Simulation summary

- NiAs-type PtPb: r2SCAN meta-GGA ρ 14.89 g/cm3, average nearest-neighbor distance ⟨d_NN⟩ 2.808 angstrom, lattice parameter a 4.333 angstrom, lattice parameter c 5.517 angstrom, mean distance between the lead site and the 6 closest atoms 2.857 angstrom; vs experiment: a = 4.258, c = 5.467 Å (anti-NiAs type, 298 K)